First-principles data

Compound & Case & Functional & Remark & Result \\
\hline
the aqueous cleavage of the Ge-Ge bond of GeH2(GeH3)-GeH3 (a cluster model of germanium) by NH2O⁻ & 3 further explicit waters, etchant at 1 mol/L, direct path with no adduct & LC-ωPBE-D3(BJ)/SMD//B3LYP-D4 & this method missed its lab check; ωB97M-V's barriers for Ge and SiGe are far above those from measured etch rates & activation free energy at 25 °C (largest rise from the reactants or any earlier minimum) 127.8 kJ/mol; per-bond log10 TST rate (rate in s⁻¹) for 1 M etchant at T = 25 °C -9.6 \\
the aqueous cleavage of the Si-N bond of Si(NH2)2F-NHSiH3 (a cluster model of silicon nitride) by water (helped by H2PO4⁻) & 3 further explicit waters, etchant at 1 mol/L, associative path & ωB97M-V/C-PCM//B3LYP-D4 & this method missed its lab check; ωB97M-V's Si-N barriers are far below those from measured etch rates & activation free energy at 25 °C (largest rise from the reactants or any earlier minimum) 39.3 kJ/mol; per-bond log10 TST rate (rate in s⁻¹) for 1 M etchant at T = 25 °C 5.9 \\
the aqueous cleavage of the Si-Cl bond of SiH(SiH3)2-Cl (a cluster model of silicon after a halogen's etch) by F⁻ & 3 further explicit waters, etchant at 1 mol/L, associative path & ωB97M-V/C-PCM//B3LYP-D4 & this method missed its lab check; rough, as its top isn't a saddle & activation free energy at 25 °C (largest rise from the reactants or any earlier minimum) 37.3 kJ/mol; per-bond log10 TST rate (rate in s⁻¹) for 1 M etchant at T = 25 °C 6.3 \\
aqueous Si(OH)3-H + HF2⁻ reaction (Si-H bond broken) & 3 further explicit waters, etchant at 1 mol/L, associative path & r2SCAN-D4/SMD//B3LYP-D4 & this method missed its lab check & activation free energy at 25 °C (largest rise from the reactants or any earlier minimum) 40.6 kJ/mol; per-bond log10 TST rate (rate in s⁻¹) for 1 M etchant at T = 25 °C 5.7 \\
wet-etch step in which aqueous F⁻ together with NH4⁺ breaks the Si-O bond of Si(OH)2F-OSiH3 (cluster model for SiO2) & 3 further explicit waters, etchant at 1 mol/L, its parts already together, associative path & PBE0-D3(BJ)/SMD//B3LYP-D4 & this method missed its lab check & activation free energy at 25 °C (largest rise from the reactants or any earlier minimum) 60.5 kJ/mol; log10(k_Eyring/s⁻¹) per bond at 25 °C with 1 mol/L pre-associated etchant 2.2 \\
aqueous acid attack by H3O⁺ on cluster-modeled GaAs (Ga(OH)2(H2O)-AsH2) with hydrolytic Ga-As bond rupture & 1 further explicit water, etchant at 1 mol/L, hydrolysis & PBE0-D3(BJ)/SMD//B3LYP-D4 & this method missed its lab check; the metal has fewer neighbors than in many solids, so may react far more easily than its film; the metal may hold too few waters; with so few waters the separated reactants lie too high, so the etchant seems too reactive; ωB97M-V's barriers on metals are below measured ones & activation free energy at 25 °C (largest rise from the reactants or any earlier minimum) 61.7 kJ/mol; per-bond log10 TST rate (rate in s⁻¹) for 1 M etchant at T = 25 °C 2.0 \\
aqueous reaction of HCl with the In-silicate model cluster [In(OH)3-OSi(OH)3]⁻ to break the In-O bond & 3 further explicit waters, etchant at 1 mol/L, its parts already together, a path on which the metal first binds the new group & ωB97M-V/SMD//B3LYP-D4 & this method missed its lab check; the metal has fewer neighbors than in many solids, so may react far more easily than its film; the metal may hold too few waters; ωB97M-V's barriers on metals are below measured ones; forms with a further bridge, which can be much lower, were left out & activation free energy at 25 °C (largest rise from the reactants or any earlier minimum) 36.0 kJ/mol; log10(k_Eyring/s⁻¹) per bond at 25 °C with 1 mol/L pre-associated etchant 6.5 \\
aqueous acid attack by H3O⁺ on cluster-modeled SiO2 (SiF3-OSi(OH)3) with hydrolytic Si-O bond rupture & 3 further explicit waters, etchant at 1 mol/L, associative path & ωB97M-V/SMD//B3LYP-D4 & this method missed its lab check; probably too high, as the hydronium must stay beside the bond & activation free energy at 25 °C (largest rise from the reactants or any earlier minimum) 67.8 kJ/mol; per-bond log10 TST rate (rate in s⁻¹) for 1 M etchant at T = 25 °C 0.9; log_10 of the per-bond second-order Eyring rate constant (M⁻¹ s⁻¹) at 25 °C in the dilute limit 0.9 \\